Simulation summary

We ran MS2 on wurtzite aluminum monophosphide (10-10) (13.4 Å slab) and found that its E_vac − E_VBM is 5.93 eV.

When the (11-20) surface of SnGeSSe in R3m (8.0 Å film) is calculated with DFT (LDA), the calculated bandgap is 0.71 eV.

We ran DFT (PBE) on ordered Hf0.5Zr0.5N (001) in I41/amd (6.8 Å slab) and found that its work function φ is 2.18 eV.

We ran PBE+D3(BJ) on sodium bismuth disulfide (11-20) in R-3m (16.1 Å slab) and found that its EA is 3.24 eV.

We ran r²SCAN+rVV10 on a neutral O interstitial in 2H-WS2 in P63/mmc (24-atom cell) and found that its largest atomic shift in the host crystal is 0.112 Å.

When KO3Br (11-20) in R3m (8.9 Å slab) is calculated with r²SCAN+D3(BJ)-ATM, the E_vac − E_VBM is 6.85 eV.

When O incorporated on the N sublattice (ON) (next to 3 Mo and 3 Ta) in TaWMoN3 in P3m1 (1 out of 12) is calculated with DFT (PBE), the electronic DOS in a window of about ±0.4 eV centered on the Fermi energy is 0.307 states/eV per atom.

When W2MoSi5Ge in C2 is calculated with DFT (LDA), the mixing energy relative to W2MoSi6 and W2MoGe6 in the C222 structure is 12.60 meV/atom.

We ran DFT (LDA) on InGaPAs (100) in Pmn21 (6.2 Å slab) and found that its EA is 4.76 eV.

We ran PBE+D3 on β-GaAlO3 (100) (17.5 Å slab) and found that its EA is 3.69 eV.

When Se incorporated on the Br sublattice (SeBr) in CdI2-type magnesium dibromide (1-in-18 doping, with -0.5% equibiaxial strain parallel to (0001)) is calculated with MACE-MPA-0+D3(BJ) (machine-learned potential), the substitution energy is 2.02 eV.

When a neutral vacancy on the As sublattice (VAs) in InAlAsSb in R3m (28-atom simulation cell) is calculated with revTPSS, the electronic DOS in a window of about ±0.4 eV centered on the Fermi energy is 0.387 states/eV per atom.

When a neutral Mo-on-W antisite (site 2 of 2) in W3MoS8 in P-6m2 (36-atom cell) is calculated with rVV10, the mean radial displacement of the defect's first coordination shell (positive outward) is 0.001 Å and the largest atomic shift in the host crystal is 0.005 Å.

We ran optB88-vdW on HfSeTe in P3m1 and found that its electronic DOS in a window of about ±0.2 eV centered on the Fermi energy is 0.209 states/eV per atom and its ⟨vF⟩ is 4.103 10⁵ m/s.

We ran DFT (PBEsol) on AlB2-type chromium diboride (11-20) in P6/mmm (4.4 Å slab) and found that its mean NN distance is 1.867 Å, its distance between the top and bottom atomic planes of the slab is 3.068 Å and its minimum nearest-neighbour distance is 1.703 Å.

We ran SevenNet-l3i5+D3(BJ) (machine-learned potential) on In6Te3Se2S in Cm and found that its VRH shear modulus G is 10.66 GPa, its Young's modulus E in the Hill approximation is 27.44 GPa, its highest Gamma-point phonon wavenumber of the calculated cell is 224.2 cm-1, its mixing energy relative to In6Se5S and In6Te5S in the Cm structure is 14.20 meV/atom and its Poisson's ratio (Hill) is 0.286.